Formula & Space group & System & Method & Quadrupole coupling eQVzz/h of ²⁷Al [MHz] & Net spin on the atom (in its Voronoi cell) [electrons] \\
\hline
alpha-aluminum oxide & R-3c, #167 & defect pair of an Y substitutional on Al and a N substitutional on O, charge 0, spin 1/2, about C1 symmetry, nucleus: Al with 5 O at 1.86 to 2.00 Å and 1 N at 1.88 Å, 1.88 Å from the atom with the most spin & DD-PBE0 on HSE06 geometries & -7.63 & -0.001 \\
aluminum nitride & - & Cd substitutional on Al, charge 0, spin 1/2, about C3v symmetry, nucleus: Al with 4 N at 1.89 to 1.92 Å, 7.14 Å from the atom with the most spin & r²SCAN on HSE06 geometries & 2.29 & 0.002 \\